Calculated properties

crystal & symmetry & theory & result & measured \\
\hline
BiInO$_4$ & Cmmm & r2SCAN & ρ 8.04 g cm⁻³; E$_{compound}$ − E$_{competing}$ phases 31 meV atom⁻¹; D(E$_F$) 0.01 per eV per atom & - \\
Sc2S3 & Fddd & r2SCAN & ρ 2.89 g cm⁻³; E$_{compound}$ − E$_{competing}$ phases -126 meV atom⁻¹; atomization energy per atom 5.58 eV/atom & density 2.91 g/cm³ (orthorhombic, 298 K), cohesive energy 5.71 eV per atom (heats of formation) \\
CdZn$_2$S$_3$ & Cmc2$_1$ & r2SCAN & ρ 4.41 g cm⁻³; E$_{compound}$ − E$_{competing}$ phases 5 meV atom⁻¹; atomization energy per atom 3.05 eV/atom & - \\
Er$_3$Tl & Pnma & r2SCAN & ρ 9.76 g cm⁻³; E$_{compound}$ − E$_{competing}$ phases 86 meV atom⁻¹; D(E$_F$) 0.57 per eV per atom & - \\
BiSb$_2$S$_3$ & P-3m1 & r²SCAN+rVV10 & ρ 5.74 g cm⁻³; E$_{compound}$ − E$_{competing}$ phases 61 meV atom⁻¹; atomization energy per atom 3.16 eV/atom; D(E$_F$) 0.05 per eV per atom & - \\
Mg$_3$HgO$_4$ & Pmn2$_1$ & r²SCAN+rVV10 & ρ 5.40 g cm⁻³; E$_{compound}$ − E$_{competing}$ phases 145 meV atom⁻¹; atomization energy per atom 4.44 eV/atom & - \\
Mn$_3$Ni$_7$Ge$_2$ & I4/mmm & r2SCAN & ρ 8.46 g cm⁻³; E$_{compound}$ − E$_{competing}$ phases 26 meV atom⁻¹; atomization energy per atom 4.42 eV/atom; D(E$_F$) 0.42 per eV per atom & - \\
La$_4$IrAl & F-43m & r2SCAN & ρ 7.26 g cm⁻³; E$_{compound}$ − E$_{competing}$ phases 4 meV atom⁻¹; atomization energy per atom 4.92 eV/atom; D(E$_F$) 0.98 per eV per atom & - \\